Crystal; Case; Method; Remark; −E_ads, relative to the free atom (positive for stable adsorption) [eV]
lone Nb ad-atom on Ir(111); unreacted with the surface; PBEsol; "the same calculation in r2SCAN+rVV10 missed its lab check; the program warned about an electronic state"; 7.79